Calculated properties

Crystal, Space group, Theory, Remark, Result
orthorhombic Ag2SO2, #43, vdW-DF2, doubtful: it relaxed to a cell whose proportions differ from the given one's by over 8%, volume 16.5 Å³/atom
MgAgAs-type ErPdSb, -, PET-OMat-S (machine-learned potential), -, energy of formation -1.10 eV/atom